Simulation summary

With r²SCAN ΔSCF on r²SCAN+rVV10 geometries, we obtain for a Cl atom (no bond to the surface; accepting 3 H bonds from O) of reacted SiH2Cl2 (split into ClH2Si (on O) and Cl (with no bond to the surface)) on OH/H2O-terminated AlN(0001) (3:1, one adsorbate on each top Al atom) (at a coverage of 1.00/nm²) (remark: not checked against measurements; the slab has an unscreened polarization field; the surface is metastable, as it has a lower form; other products may be lower) a Cl 2p3/2 XPS chemical shift referenced to the Cl atom bonded to Si in the free SiH2Cl2 molecule of -4.12 eV, a Cl 2p3/2 CLS in the initial-state approximation, relative to Cl bonded to Si in isolated SiH2Cl2 molecules of -2.67 eV and a screening contribution to the Cl 2p3/2 binding energy shift with respect to Cl bound to Si in gaseous SiH2Cl2 of -1.45 eV. With HSE06 on r²SCAN geometries, we obtain for an O atom (bonded to 2 Ga and 1 Zn; 1.72 Å from the defect) at an O vacancy holding two H (charge +2; as one H on metal and a hydroxyl; the missing O was bonded to 3 Ga; nearest metals Ga at 1.9 Å, Ga at 2.0 Å, Ga at 2.1 Å, Zn at 3.0 Å and Ga at 3.1 Å) in amorphous gallium-zinc oxide (5:1 Ga:Zn) (remark: such values missed their lab check; a learned potential made the glass) a ¹⁷O quadrupolar coupling constant C_Q of 4.45 MHz. Calculations on the reactant complex of the gas-phase protolysis Al(C2H5)2(OH) + H2O → Al(C2H5)(OH)2 + C2H6 (singlet) with PW6B95-D3(BJ)//ωB97X-D3(BJ) (remark: not checked against measurements) yield a 298 K enthalpy referenced to the isolated reactants of -70.8 kJ/mol. Calculations on a short-circuited TiN(111)/Hf0.5Zr0.5O2(001)/TiN(111) capacitor with a polar Pca2_1 film and Ti-terminated electrodes (8 cation planes thick, ordered alloy, rock-salt TiN strained to fit the film, abrupt single-domain model, polarization counted from cubic fluorite, with Hf in place of all the outermost cations at its top interface, polarized toward the top interface) with HSE06 band edges on the r²SCAN+rVV10 line-up (remark: this method missed its lab check) yield a Schottky barrier for electrons ΦBn (P away from the contact) of 1.33 eV, a conduction-band offset from the electrode Fermi level (P toward the interface) of 1.41 eV, a depth of the valence-band maximum below the electrode Fermi level (P away from the interface) of 4.46 eV and a p-type Schottky barrier with polarisation pointing towards the interface of 4.38 eV. With binary-encounter-Bethe (BEB) theory on G0W0 levels//ωB97X-D3(BJ), we obtain for gaseous AlMe2(OSiH3) (name: dimethyl(siloxo)aluminium) (remark: not checked against measurements) an electron ionization (EI) cross-section peak energy of 70 eV. With HSE06 on r²SCAN geometries, we obtain for a Zn atom (bonded to 3 O and 1 H; to 3 O without the defect; 1.66 Å from the defect) at interstitial H (charge -1; as H on metal; nearest metals Zn at 1.6 Å, Zn at 1.7 Å, Zn at 2.4 Å, Zn at 2.5 Å and In at 3.1 Å) in amorphous indium-zinc oxide (1:5 In:Zn) (remark: such values missed their lab check; a learned potential made the glass; usually not the lowest form at this charge) a C_Q (e²qQ/h) of ⁶⁷Zn of 30.0 MHz. Calculations on an O atom (bonded to 2 Ga and 1 Zn; 3.14 Å from the defect) at an O vacancy holding one H (charge -1; as H on metal; the missing O was bonded to 2 Ga and 1 Zn; nearest metals Ga at 1.6 Å, Zn at 1.8 Å, Ga at 3.1 Å, Zn at 3.4 Å and Ga at 3.5 Å) in amorphous gallium-zinc oxide (2:1 Ga:Zn) with HSE06 on r²SCAN geometries (remark: such values missed their lab check; a learned potential made the glass; metals trap two of the electrons) yield a ¹⁷O quadrupolar coupling constant C_Q of 4.89 MHz. With r²SCAN+rVV10, we obtain for an O dangling bond (one Si back-bond) near the a-SiO2/1L-MoS2 interface (0.8 Å into the a-SiO2 from interface 2) (remark: one site in one model; shallow levels aren't counted; includes a wider rearrangement of the stack) a stable charge state with the Fermi level at the VBM of monolayer MoS2 of 1 e and an equilibrium charge state (EF at the 1L-MoS2 CBM) of -1 e. With ωB97M-V/SMD//B3LYP-D4, we obtain for the aqueous cleavage of the Ge-H bond of Ge(SiH3)3-H (a cluster model of SiGe) by HF with H3O⁺ (3 further explicit waters, etchant at 1 mol/L, its parts already together, direct path with no adduct) (remark: this method missed its lab check) an electronic energy of the reactant complex relative to the isolated reactants of -21.0 kJ/mol, a relative electronic energy of the TS (Ge-F formation, Ge-H cleavage, 3 H transfers) vs. separated reactants of 87.8 kJ/mol and an electronic energy of the post-reactive complex measured from the reactants at infinite separation of -16.6 kJ/mol. Calculations on a Pd substitutional on Zn (Pd_Zn) in B4 ZnO (charge 0, spin 1, about Cs symmetry, nucleus: Zn with 4 O at 1.96 to 1.98 Å, 3.16 Å from the atom with the most spin, mean of 2 alike) with HSE06 hybrid DFT (remark: the isotropic part lacks core polarization) yield a smallest-magnitude principal value of the ⁶⁷Zn hyperfine tensor of -1.36 MHz, a ⁶⁷Zn HFC tensor eigenvalue of intermediate magnitude of -1.50 MHz and a ⁶⁷Zn A-tensor principal value (largest by magnitude) of -2.42 MHz. Calculations on a Nb substitutional on Ta (Nb_Ta) in Ta2C [P-3m1] with r2SCAN meta-GGA yield a Bader charge on Nb of 1.06 e, a Nb magnetic moment of 0 μ_B, a relaxation volume of 0.5 Å³ and a d_min(Nb-C) of 2.20 Å. With optB86b-vdW, we obtain for SnSSe(S-Sn-Se)/SnSe2 in AbC BcA stacking, SnSSe on top and its atoms listed from the bottom (stacking sequence read from the bottom up, capital letters denote anions, lattice-matched by strain) (remark: not checked against measurements; sensitive to the choice of valence shells) a ΔE relative to AbC AbC stacking of 31.15 meV per unit cell and an interlayer gap Δz between the interfacial atomic planes of 3.073 Å. Calculations on a Re substitutional on Zn (Re_Zn) in MgZnSe2 [P-4m2] (ordered alloy) with HSE06 hybrid DFT yield a spectral width of the emission at T = 300 K (e⁻ capture, initial q = +2) of 0.30 eV. With HSE06 hybrid DFT, we obtain for a Mn substitutional on Hf (Mn_Hf) in HfZrO4 [Pc] (polar orthorhombic phase, Hf and Zr in alternate (001) planes, charge -2, spin 5/2, about C1 symmetry, nucleus: O with 1 Zr at 2.04 Å, 1 Hf at 2.06 Å and 1 Mn at 2.09 Å, 2.09 Å from the atom with the most spin) an atomic p spin population ρp (PAW sphere) of 0.016 electrons. With PBEsol on rescaled r²SCAN geometries, we obtain for one boron atom introduced into the amorphous TiN structure (averaged over structural models, ZPE neglected) (remark: not checked against measurements; an unconverged hop may be higher; for H in metallic glasses such barriers are mostly above the measured ones; a learned potential made the glass) a permeation activation energy of boron per atom, relative to α-rhombohedral B of 2.13 eV. With harmonic transition-state theory on RPBE//rev-vdW-DF2, we obtain for RuH2(PF3)3(ads) → RuH(PF3)3(ads) + H(ads) on RuAl(110) with mixed Al/Ru termination a log10 of the forward rate constant in s⁻¹ at 200 °C of 13.0, a log10 of the forward rate constant in s⁻¹ at 300 °C of 13.0, a log10 of the forward rate constant in s⁻¹ at 400 °C of 13.0 and a log10(k_rev/s⁻¹) at 300 °C, per site at unit coverages of 10.7.